Relaxed structures from a DFT study of Zr on Hf's site next to interstitial N in HfO2 (P21/c); on the O site with 3 Hf at 2.04 to 2.14 Å

They can include metastable forms, forms that only their symmetry keeps from distorting, and reference structures, such as a clean host or a free molecule. Many lattices were held, and may come from another functional. Learned potentials proposed many of the starting structures, and made any amorphous part.

A supercell with the defect (47 Hf, 1 N, 96 O and 1 Zr atoms, charge -1), relaxed in r2SCAN:
145
Lattice="-4.2489 10.3633 -5.2169 4.2489 10.3633 5.2169 11.0918 -5.1816 -5.2374" pbc="T T T"
Hf 7.744 5.388 -8.924
O 6.188 6.521 -7.969
O 6.644 3.858 -7.717
O 6.66 9.034 -7.726
O 3.447 6.141 -7.216
O 8.462 0.869 -7.022
O 8.495 6.051 -7.034
O 8.48 11.235 -7.037
Hf 5.068 4.994 -6.766
Hf 5.097 10.139 -6.734
Hf 7.289 2.381 -6.307
Hf 7.316 7.563 -6.318
Zr 2.214 7.542 -6.228
O 9.017 -1.716 -6.042
O 3.886 3.51 -6.004
O 9.018 3.459 -6.033
O -1.214 8.644 -6.027
O 3.944 8.615 -6.015
O 9.037 8.649 -6.035
O 10.853 -3.93 -5.358
O 5.807 6.444 -5.357
O 5.734 1.251 -5.338
O 10.843 1.256 -5.33
O 0.56 6.41 -5.324
O 10.847 6.435 -5.348
O 5.723 11.629 -5.335
O 10.847 11.62 -5.346
O 0.619 11.659 -5.338
O 6.213 3.923 -5.103
O 6.24 9.124 -5.119
O 1.048 9.198 -5.133
O 3.254 6.246 -4.806
O 8.045 1.719 -4.41
O 8.071 6.907 -4.415
O -2.18 12.073 -4.4
O 2.916 12.138 -4.402
O 8.049 12.071 -4.439
Hf 9.765 -2.38 -4.15
Hf 4.647 2.811 -4.126
Hf 9.769 2.803 -4.149
Hf -0.422 7.979 -4.135
Hf 4.615 7.97 -4.109
Hf 9.773 7.998 -4.143
Hf -0.459 13.165 -4.121
Hf 4.659 13.183 -4.137
Hf 9.762 13.169 -4.146
N 2.593 7.367 -4.045
Hf 6.868 0.202 -3.696
Hf 11.985 0.22 -3.711
Hf 6.873 5.405 -3.715
Hf 11.984 5.396 -3.727
Hf 1.773 10.598 -3.705
Hf 6.861 10.578 -3.708
Hf 11.987 10.592 -3.71
Hf 6.87 15.78 -3.729
Hf 1.739 5.376 -3.637
O 3.577 9.663 -3.464
O 8.587 -0.885 -3.415
O 8.594 4.316 -3.433
O -1.633 9.475 -3.405
O 8.587 9.496 -3.422
O 8.577 14.643 -3.433
O 3.475 14.683 -3.428
O 3.419 4.18 -3.297
O 5.305 1.333 -2.728
O 10.409 1.333 -2.725
O 0.14 6.506 -2.681
O 5.279 6.487 -2.726
O 10.419 6.517 -2.741
O 0.191 11.694 -2.717
O 5.318 11.721 -2.717
O 10.41 11.707 -2.733
O 5.278 16.856 -2.734
O 5.787 -1.336 -2.508
O 0.652 3.838 -2.486
O 5.806 3.846 -2.5
O 10.908 3.848 -2.525
O 0.698 9.03 -2.51
O 5.793 9.011 -2.502
O 10.9 9.038 -2.513
O 0.675 14.212 -2.496
O 5.798 14.223 -2.507
O 2.498 0.878 -1.811
O 7.61 0.85 -1.789
O 7.616 6.059 -1.817
O 12.734 6.051 -1.844
O 2.488 11.225 -1.78
O 7.625 11.25 -1.819
O 2.488 16.407 -1.8
O 2.459 5.948 -1.705
Hf 4.223 -0.209 -1.528
Hf 4.221 4.932 -1.498
Hf -0.903 4.975 -1.508
Hf 9.335 4.967 -1.544
Hf -0.884 10.137 -1.527
Hf 9.329 10.148 -1.53
Hf 4.224 10.164 -1.534
Hf -0.888 15.337 -1.519
Hf 4.224 15.331 -1.526
Hf 1.325 2.371 -1.08
Hf 6.443 2.378 -1.096
Hf 11.547 2.375 -1.103
Hf 1.339 7.542 -1.106
Hf 6.436 7.554 -1.09
Hf 11.554 7.555 -1.117
Hf 1.32 12.742 -1.084
Hf 6.438 12.75 -1.09
Hf 1.331 17.924 -1.079
O 3.068 8.615 -0.852
O 3.039 3.438 -0.759
O 8.163 3.466 -0.823
O 13.269 3.462 -0.834
O 8.153 8.649 -0.806
O 3.04 13.819 -0.814
O 4.87 6.443 -0.109
O 9.978 6.445 -0.134
O 4.868 11.626 -0.117
O 0.239 3.923 0.122
O 5.358 3.935 0.112
O 10.472 3.922 0.081
O 0.252 9.1 0.098
O 5.36 9.111 0.108
O 10.476 9.1 0.102
O 0.254 14.296 0.116
O 5.348 14.278 0.116
O 0.239 19.468 0.118
O 12.323 6.878 0.72
O 2.059 6.927 0.819
O 7.182 6.905 0.803
O 2.061 12.094 0.808
O 7.199 12.053 0.776
O 2.069 17.278 0.817
Hf 3.792 7.987 1.078
Hf 8.909 7.987 1.096
Hf 3.783 13.174 1.085
Hf 6.007 5.404 1.522
Hf 6.006 10.58 1.514
O 2.61 4.318 1.808
O 2.622 9.505 1.778
O 7.717 9.484 1.802
O 2.604 14.681 1.805
O 4.431 6.521 2.495
O 4.436 11.695 2.488
O 4.923 9.028 2.72
Hf 3.357 10.148 3.688
